DFT results

tetragonal ordered Hf0.5Ti0.5N [P4/mmm], (001)-plane biaxial strain: +1.5% / DFT-PBEsol / lowest q = 0 optical phonon frequency ν_opt (minus sign if imaginary) 200.2 1/cm
Na2SrCdSb2 [Pmc21] / DFT-r2SCAN / lowest q = 0 optical phonon frequency ν_opt (minus sign if imaginary) 46.45 1/cm
CdCl2, two-dimensional (2D) nanosheet / PET-MAD-S 1.6 (machine-learned potential) / lowest q = 0 optical phonon frequency ν_opt (minus sign if imaginary) 122.2 1/cm
R8 Si, (0001)-plane biaxial strain: +1% / SevenNet-0 (machine-learned potential) / lowest q = 0 optical phonon frequency ν_opt (minus sign if imaginary) 130.5 1/cm
Cd3Hg2S2Te3 [Cm] / Stillinger-Weber (force field) / lowest q = 0 optical phonon frequency ν_opt (minus sign if imaginary) 42.35 1/cm
monoclinic Ir2PtCoSi4 [Pm] / SevenNet-l3i5 (machine-learned potential) / lowest q = 0 optical phonon frequency ν_opt (minus sign if imaginary) 50.68 1/cm
WN [P63/mmc] / DFT-PBEsol / lowest q = 0 optical phonon frequency ν_opt (minus sign if imaginary) 80.99 1/cm
tetragonal ordered Ge2.5Si0.5N4 [I-4] / PET-OMAD-S (machine-learned potential) / lowest q = 0 optical phonon frequency ν_opt (minus sign if imaginary) 149.8 1/cm
hexagonal Co6IrNi [P-6m2] / PET-OMat-S (machine-learned potential) / lowest q = 0 optical phonon frequency ν_opt (minus sign if imaginary) 106.8 1/cm
tetragonal VFe3N [P4/mmm] / MACE-MPA-0 (machine-learned potential) / lowest q = 0 optical phonon frequency ν_opt (minus sign if imaginary) 74.06 1/cm
orthorhombic Ti2N2O [Cmc2_1] / MACE-MPA-0 (machine-learned potential) / lowest q = 0 optical phonon frequency ν_opt (minus sign if imaginary) 80.16 1/cm
AgTlGe2O6 [R-3] / SevenNet-0 (machine-learned potential) / lowest q = 0 optical phonon frequency ν_opt (minus sign if imaginary) 20.30 1/cm
hexagonal LiBaAs [P-6m2], (0001)-plane biaxial strain: +1.2% / DFT-PBE / lowest q = 0 optical phonon frequency ν_opt (minus sign if imaginary) 72.84 1/cm
tetragonal LiSbZr2O6 [P4/mmm] / SevenNet-0 (machine-learned potential) / lowest q = 0 optical phonon frequency ν_opt (minus sign if imaginary) -277.9 1/cm
B1 InN, uniaxially strained by -0.8% along [001] / MACE-MPA-0 (machine-learned potential) / lowest q = 0 optical phonon frequency ν_opt (minus sign if imaginary) 199.3 1/cm
tetragonal Li2MgZrO4 [I-4m2] / DFT-r2SCAN / lowest q = 0 optical phonon frequency ν_opt (minus sign if imaginary) -80.57 1/cm / mean clamped-ion dielectric constant 3.716 / mean long-wavelength refractive index 1.928 / n_e − n_o 0.032